Simulation summary

Calculations on FeCoO₂ [R3̄m] with DFT-r2SCAN (remark: doubtful: it includes the strain energy of another functional's geometry) yield an energy relative to the P3m1 order of -9.923 meV/atom. With GFN1-xTB (tight binding), we obtain for W2S3Se [P-3m1] (P-3m1 order with 5% unlike pairs) an energy relative to the P3m1 order of 4.252 meV/atom. With DFT (LDA), we obtain for InGaP2 [Cm] (remark: doubtful: it includes the strain energy of another functional's geometry) an energy relative to the P3m1 order of -7.649 meV/atom. With PBE+D3, we obtain for Ga₄Te₃Se [P6̄m2] (remark: doubtful: it includes the strain energy of another functional's geometry) an energy relative to the P3m1 order of -0.092 meV/atom. Calculations on Hf₅S₆Se₄ [P3̄m1] (P-3m1 order with 20% unlike pairs) with PBE+D3(BJ) yield an energy relative to the P3m1 order of -0.100 meV/atom. Calculations on MoSSe [P6̄m2] (P-6m2 order with 5% unlike pairs) with PW91 (remark: doubtful: it includes the strain energy of another functional's geometry) yield an energy relative to the P3m1 order of 0.036 meV/atom. With DFT (LDA), we obtain for HfMoN₂ [P3̄m1] (P-3m1 order with 25% unlike pairs) (remark: doubtful: it includes the strain energy of another functional's geometry) an energy relative to the P3m1 order of -13.60 meV/atom. With MACE-MPA-0+D3(BJ) (machine-learned potential), we obtain for Mo₂S₃Se [P6̄m2] an energy relative to the P3m1 order of -1.050 meV/atom. Calculations on Ti₃NbAl₂C₂ [P3̄m1] (P-3m1 order with 0% unlike pairs) with SevenNet-l3i5 (machine-learned potential) yield an energy relative to the P3m1 order of 14.54 meV/atom. Calculations on TiNbVN₃ [P6̄m2] (P-6m2 order with 0% unlike pairs) with WC (remark: doubtful: it includes the strain energy of another functional's geometry) yield an energy relative to the P3m1 order of 8.411 meV/atom. With MS2, we obtain for HfZrVN₃ [P3̄m1] (P-3m1 order with 33% unlike pairs) (remark: doubtful: it includes the strain energy of another functional's geometry) an energy relative to the P3m1 order of 0.324 meV/atom. Calculations on Sn₃S₂Se₄ [P3̄m1] (P-3m1 order with 33% unlike pairs) with r2SCAN+D3(BJ) yield an energy relative to the P3m1 order of 0.271 meV/atom. With GFN1-xTB (tight binding), we obtain for W2SSe3 [P-3m1] (P-3m1 order with 20% unlike pairs) an energy relative to the P3m1 order of 1.617 meV/atom. Calculations on TaNbVN₃ [P6̄m2] (P-6m2 order with 0% unlike pairs) with RPBE (remark: doubtful: it includes the strain energy of another functional's geometry) yield an energy relative to the P3m1 order of 0.256 meV/atom. Calculations on MgNiO2 [R-3m] with DFT-PBE (remark: doubtful) yield an energy relative to the P3m1 order of -15.34 meV/atom. With PET-OMAD-S (machine-learned potential), we obtain for WSSe [P6̄m2] (remark: doubtful: it includes the strain energy of another functional's geometry) an energy relative to the P3m1 order of 1.530 meV/atom. With TPSS, we obtain for CrTiNbN₃ [P3̄m1] (P-3m1 order with 0% unlike pairs) (remark: doubtful: it includes the strain energy of another functional's geometry) an energy relative to the P3m1 order of 19.60 meV/atom. With DFT-r2SCAN, we obtain for Mo2Cr2CN3 [P-6m2] (P-6m2 order with 20% unlike pairs) (remark: doubtful: it includes the strain energy of another functional's geometry) an energy relative to the P3m1 order of -0.156 meV/atom. With DFT-r2SCAN, we obtain for ScAlN2 [Pmc21] (Pm order with 67% unlike pairs) (remark: doubtful: it includes the strain energy of another functional's geometry) an energy relative to the P3m1 order of -55.36 meV/atom. Calculations on Zn2SeTe [Pmn21] (Pm order with 50% unlike pairs) with PET-OMat-S (machine-learned potential) yield an energy relative to the P3m1 order of -6.524 meV/atom. With r2SCAN+D3(BJ), we obtain for Al₄Te₂SeS [P3] (remark: doubtful: it includes the strain energy of another functional's geometry) an energy relative to the P3m1 order of -4.157 meV/atom. With SevenNet-l3i5 (machine-learned potential), we obtain for MgCdZnO₃ [P3̄m1] (P-3m1 order with 0% unlike pairs) an energy relative to the P3m1 order of 2.055 meV/atom. With optB86b-vdW, we obtain for WTeMoO₉ [P3̄m1] (P-3m1 order with 100% unlike pairs) (remark: doubtful: it includes the strain energy of another functional's geometry) an energy relative to the P3m1 order of -0.024 meV/atom. With PBE+D3(BJ), we obtain for In₄SeS₃ [P3̄m1] (P-3m1 order with 0% unlike pairs) an energy relative to the P3m1 order of -0.290 meV/atom.